Simulation summary

Task: estimate the transition-state theory on optB88-vdW//r2SCAN+rVV10 result for the reaction O-H* + HfI4 → O-HfI3* + HI at a full inhibitor layer of bis(dimethylamino)dimethylsilane (bound by SiMe2(NMe2)2 + H* → SiC4H12N* + C2H7N; 1.7 per nm²), less one molecule per cell, on amorphous HfO2 surface with an OH density of 6.7 nm⁻² (supercell area 1.19 nm², p_gas = 10 Pa) (remark: not checked against measurements; from a constrained structure, not a true saddle; one patch of a glass that a learned potential made; other bonds change too; the top may be a constrained point on the way into the layer; with estimated vibrations).
Answer: lg(r_net / s⁻¹) per site, competing pathways excluded, T = 150 °C 4.0, lg(r_net / s⁻¹) per site, competing pathways excluded, T = 250 °C 3.9 and lg(r_net / s⁻¹) per site, competing pathways excluded, T = 350 °C 3.9

Q: What does DD-RSH-CAM give for a boron interstitial in ordered InAs0.25P0.75 in P-43m, No. 215 (ordered alloy) (remark: a charge may not be stable; a lower state may be missing; this method missed its lab check)?
A: The highest thermodynamically stable charge state is 3 e.

Q: What does PBEsol ΔSCF on r2SCAN+rVV10 geometries give for a C atom (in C4H9S; bonded to 3 H and C) of reacted BuSH (split into C4H9S (on Co) and H (on Co)) on bare (0001)-oriented cobalt surface (adsorption density 1.19 nm⁻²) (remark: its lab check passed, but had no case like this; other products may be lower; the hole is probably overscreened in this small cell)?
A: The binding energy Eb of the carbon 1s level with respect to the Fermi energy after calibration to one experimental line is 284.45 eV.

Task: estimate the r2SCAN+rVV10//rev-vdW-DF2 result for the elementary step C2H2_ad → 2 CH_ad on Si-terminated Mo5Si3(110) (remark: not checked against measurements).
Answer: reaction energy relative to isolated adsorbed species, without coadsorbate interactions 0.10 eV

Q: What does transition-state theory on r2SCAN+rVV10 give for the reaction Al-O + NH3 → Al-NH2 + H-O of one molecule with one Al-O bond in amorphous HfAl2O5 (at one 1.83 Å bond picked for a low transition state and for a low product, with the attacked Al bonded to 4 O, and the leaving O to 2 Al and 1 Hf at angles of 109° and 132° to the bond) (remark: not checked against measurements; a learned potential made the glass; other bonds change too; includes the molecule's move from another atom, where it may react more easily; no tunnelling or back reaction)?
A: The log10 of the pre-exponential factor in s⁻¹ at 25 °C, including the zero-point contribution is 15.3, the log10 of the pre-exponential factor in s⁻¹ at 400 °C, including the zero-point contribution is 14.0 and the log10 of the pre-exponential factor in s⁻¹ at 900 °C, including the zero-point contribution is 13.6.

Task: estimate the transition-state theory on rev-vdW-DF2//r2SCAN+rVV10 (no better than guessing on published processes) result for the initial uptake of HfCl4 after the inhibitor pyrrole (100 Pa; a layer with a one-molecule gap in each cell wherever it stays) on pair of bare Cu(111) and, as its reference, amorphous SiO2 with 4.1 OH/nm² (precursor pressure of 10 Pa) (remark: this method missed its lab check on sticking probabilities; first steps on ideal surfaces, not a film's selectivity; one patch of a glass that a learned potential made; the limits are for a further step that takes 1 s or no time; the slab has a lower form; this approach missed its lab check on selectivity; uptake on Cu(111) is rough; uptake on SiO2 is rough).
Answer: lower estimate of log10 of the relative uptake rate, Cu(111) vs. SiO2, at T = 150 °C -8.7, lower estimate of log10 of the relative uptake rate, Cu(111) vs. SiO2, at T = 250 °C -9.8, lower estimate of log10 of the relative uptake rate, Cu(111) vs. SiO2, at T = 350 °C -10.1, upper bound of log_10(r_Cu(111)/r_SiO2), r = uptake rate, at 150 °C 0.1, upper bound of log_10(r_Cu(111)/r_SiO2), r = uptake rate, at 250 °C 0.4 and upper bound of log_10(r_Cu(111)/r_SiO2), r = uptake rate, at 350 °C 0.9

Q: What does r2SCAN on r2SCAN+rVV10 geometries give for an N atom (bonded to 3 C, and to Si of the surface) of intact adsorbed NMe3 on dried amorphous SiO2 surface with strained, exposed Si and a free OH density of 1.4 nm⁻² (adsorption density 0.69 nm⁻²) (remark: one small patch, and a learned potential made the glass; the surface is metastable, as it has a lower form)?
A: The ground-state partial charge on N from Bader analysis is -1.26 e, the atoms-in-molecules (AIM) charge on N with the core vacancy present and its charge counted is -1.21 e and the ΔN_Bader of the adsorbate (core-hole state minus ground state, overestimates charge transfer) is 0.14.

Q: What does ωB97M-V/C-PCM//B3LYP-D4 give for the reaction of Si(OH)3-OH with HF in water that breaks the Si-O bond (2 extra explicit H2O, [etchant] = 1 M, associative alternative to the lowest pathway found) (remark: this method missed its lab check)?
A: The Δ‡G at 25 °C (greatest increase from the reactants or any preceding local minimum) is 76.4 kJ/mol.